First-principles data

## the aqueous cleavage of the Si-O bond of Si(CH3)2-O in the ring Si(CH3)2O(SiH2O)3 (a cluster model of a low-k organosilicate) by acid hydrolysis with H3O⁺, 3 further explicit waters, etchant at 1 mol/L, associative path
ωB97M-V/SMD//B3LYP-D4 results
remark: this method missed its lab check; a structure keeps a stray imaginary mode; probably too high, as the hydronium must stay beside the bond
Gibbs energy of the intermediate relative to the separated reactants (adduct, 25 °C): 100.0 kJ/mol

## neutral Ga–As bond hydrolysis in Ga(OH)2(H2O)–AsH2 (GaAs cluster model) in water, extra explicit H2O: 4, medium: pure water, reaction: hydrolysis
LC-ωPBE-D3(BJ)/SMD//B3LYP-D4 results
remark: this method missed its lab check; includes the metal's uptake of water; the metal may hold too few waters
Gibbs energy of the intermediate relative to the separated reactants (with the bond whole and no new group other than water on the metal, 25 °C): 14.3 kJ/mol

## the aqueous oxidation of the Ge-Se bond of GeH2(OH)-SeGeH3 (a cluster model of GeSe) by Br2, 3 further explicit waters, etchant at 1 mol/L, multistep oxidation
LC-ωPBE-D3(BJ)/SMD//B3LYP-D4 results
remark: this method missed its lab check
Gibbs energy of the intermediate relative to the separated reactants (with the bond whole, 25 °C): 8.1 kJ/mol
Gibbs energy of the product complex relative to the separated reactants (25 °C): -73.2 kJ/mol